DFT results

DFT-r2SCAN predicts that RaBi2F12 in P1, triclinic has an average electron effective mass of 1.50 m₀.
DFT-r2SCAN predicts that SrTcO3 in Imma, orthorhombic has an average electron effective mass of 0.54 m₀.
r2SCAN+rVV10 gives CuP4Se3I in Cmce an average electron effective mass of 1.50 m₀.
DFT-r2SCAN gives Tl3NpF8 in Pm-3m, cubic an average electron effective mass of 12.00 m₀.
r2SCAN+U predicts that Zn2Fe3RhO8 in R-3m, rhombohedral has an average electron effective mass of 3.00 m₀.
DFT-r2SCAN gives Na2Dy2B2TeO10 in P21/c an average electron effective mass of 0.71 m₀.
DFT-r2SCAN gives LiCuAl2S4 in I-4, tetragonal an average electron effective mass of 0.43 m₀.
DFT-r2SCAN gives Li4Ra3P4 in Immm, orthorhombic an average electron effective mass of 0.51 m₀.
r2SCAN+rVV10 gives C8H26O4Pt2 in P-1, triclinic an average electron effective mass of 2.80 m₀.
r2SCAN+rVV10 gives C20H22N2O10S2Zn in C2/m, monoclinic an average electron effective mass of 13.00 m₀.
r2SCAN+rVV10 gives C12H4Br4O2 in P21/c an average electron effective mass of 11.00 m₀.
r2SCAN+rVV10 predicts that Cs2H2Te in C2/c, monoclinic has an average electron effective mass of 0.60 m₀.
r2SCAN+rVV10 predicts that H6Si2O in P212121, orthorhombic has an average electron effective mass of 0.88 m₀.
r2SCAN+rVV10 predicts that Rb6PbCl8 in R-3, rhombohedral has an average electron effective mass of 2.60 m₀.
r2SCAN+rVV10 gives C16H12N3O4Re in P-1 an average electron effective mass of 15.00 m₀.
r2SCAN+rVV10 gives C10H13ClN4O5S2 in P-1 an average electron effective mass of 7.80 m₀.